intermetallic Mn₂Ir in I4/mmm, tetragonal / DFT-r2SCAN / G-modulus 99 GPa / E-modulus 239 GPa
tetragonal GeO₂ / DFT-r2SCAN / G-modulus 149 GPa / E-modulus 373 GPa; vs expt.: shear modulus 150.8 GPa (rutile structure, 298 K, isotropic average), Young's modulus 378 GPa (tetragonal, isotropic average)
intermetallic Sc₃Zr₂In₃ in Immm, orthorhombic / DFT-r2SCAN / G-modulus 44 GPa / E-modulus 112 GPa
Ni₅S₈ (nickel sulfide) in F4̄3m, cubic / DFT-PBEsol / G-modulus 33 GPa / E-modulus 87 GPa
Cu₂MgSiSe₃S in Pmn2₁, orthorhombic / r²SCAN+rVV10 / G-modulus 26 GPa / E-modulus 70 GPa
Sc₇As₂Te₂ in Imm2, orthorhombic / DFT-r2SCAN / G-modulus 46 GPa / E-modulus 116 GPa
HfMn3 in P3m1 / DFT-r2SCAN / G-modulus 83 GPa / E-modulus 187 GPa
Cu₃Ge (copper germanide) in P6₃/mmc, hexagonal / DFT-PBEsol / G-modulus 50 GPa / E-modulus 135 GPa